DFT results

Compound; System; Functional; Remark; Isotropic hyperfine coupling A_iso of the ⁷³Ge nucleus [MHz]; Anisotropic ⁷³Ge hyperfine coupling constant b (A∥ = a + 2b) [MHz]
diamond-cubic germanium; substitutional phosphorus dopant complexed with a lattice vacancy, at the measured lattice, charge -2, spin 1/2, about Cs symmetry, nucleus: Ge with 4 Ge at 2.45 to 2.46 Å, 4.29 Å from the atom with the most spin, mean of 2 alike; PBEsol on HSE06 geometries; "probably depends on the cell's size; sensitive to the k-mesh; the isotropic part lacks core polarization"; -4.20; -1.13
tetragonal germanium dioxide; aluminum-for-germanium substitution complexed with a nitrogen-for-oxygen substitution, charge +1, spin 1/2, about C1 symmetry, nucleus: Ge with 5 O at 1.84 to 1.92 Å and 1 N at 1.94 Å, 1.94 Å from the atom with the most spin; PBEsol on HSE06 geometries; "this charge is never the stable one; the isotropic part lacks core polarization"; 13.8; 0.31
zinc-blende SiGe; zinc-for-silicon substitution, an ordered alloy, charge -1, spin 1/2, about Cs symmetry, nucleus: Ge with 4 Si at 2.40 to 2.41 Å, 3.89 Å from the atom with the most spin; r2SCAN on HSE06 geometries; "probably depends on the cell's size; the isotropic part lacks core polarization"; -4.32; -1.80